Compound & System & Theory & Remark & Bader charge of the reacting Ta atom at the transition state [e] & Bader charge of the reacting Cl atom at the transition state [e] \\
\hline
α-cristobalite SiO2(101) slab with 4.9 single Si–OH groups per square nanometer of surface & reaction O-TaCl4* + H2 → O-TaHCl3* + HCl (co-reactant's ligand exchange; following O-H* + TaCl5 → O-TaCl4* + HCl; the grafted Ta is bonded to one O and one OH of the surface), cell area 1.63 nm² & r²SCAN+rVV10 & charges from the smooth valence density & 2.54 & -0.40 \\